Calculated properties

When CuGaS$_2$ containing 10^16 Zn atoms/cm³, grown at 950 °C, anion richness 1 (0 = anion-poor, 1 = anion-rich) and copper share 1 is calculated with VASP (PBEsol with hybrid band edges), the log10 of the hole concentration in cm⁻³ is 18.33, the log₁₀(solubility/cm⁻³) is 21.34 and the dopant supersaturation is -1.37 eV.
We ran HSE06, with the vacuum from r2SCAN+rVV10 on TlCuHfSe$_3$ (010) [Cmcm] and found that its HSE06-calculated ionization energy (IE) is 4.26 eV and its HSE06 electron affinity of the most stable surface is 3.01 eV.
We ran r²SCAN on the (001) face of silicon after addition of 1 Cl, 3 Ge and 2 Si (structure no. 655261) and found that its E − E$_{initial}$ is -2.35 eV.
When LiScS$_2$ (0001) [R$\bar{3}$m] (same facet, different termination) is calculated with r²SCAN (remark: may be polar), the specific surface energy is 1.4 J/m2.